Formula & Case & Theory & Remark & Calculated mean energy of the third-lowest impurity band in the gap (above the valence band edge) [eV] & Calculated bottom of the third-lowest impurity band in the gap (above the valence band edge) [eV] & Calculated top of the third-lowest impurity band in the gap (above the valence band edge) [eV] & Filling of the third-lowest impurity band in the gap [%] & Share on Sn of the third-lowest impurity band in the gap [%] & Share on Sn's neighbors of the third-lowest impurity band in the gap [%] \\
\hline
4H-SiC (space group P6₃mc) in which Sn replaces 6.25% of the C atoms (3.0×10²¹ cm⁻³) & periodic neutral impurity centers of 3m symmetry, hexagonal site with a first shell of 4 Si, pristine r2SCAN lattice vectors, non-SOC calculation & r²SCAN & not checked against measurements; another form is close in energy, and other methods may prefer it; the doped cell is a semimetal & 2.52 & 2.34 & 3.04 & 17 & 34 & 24 \\